Task: estimate the r²SCAN result for O2 on the Pt(111) surface with 1/2 monolayer of preadsorbed oxygen.
Answer: dissociation barrier of O2 1.3 eV, O2 dissociative chemisorption energy 0.135 eV and work function of the surface before the arrival of O2 6.04 eV